Compound; Symmetry; Theory; Imaginary part of the dielectric constant due to interband transitions at 0.5 eV; Imaginary part of the dielectric constant due to interband transitions at 0.75 eV; Imaginary part of the dielectric constant due to interband transitions at 1 eV; Imaginary part of the dielectric constant due to interband transitions at 1.25 eV; Imaginary part of the dielectric constant due to interband transitions at 1.5 eV; Imaginary part of the dielectric constant due to interband transitions at 2 eV
orthorhombic InZn2Sr2; Cmmm, No. 65; DFT (r2SCAN); 41; 59; 38; 17; 9.5; 7.7